## CuAuS<sub>2</sub>F<sub>2</sub> [P2/c, No. 13], 2/2 superlattice
r²SCAN+D3(BJ) results
average bond length from Cu to its 3 closest atoms: 1.957 Å
average bond length from Au to its 3 closest atoms: 2.431 Å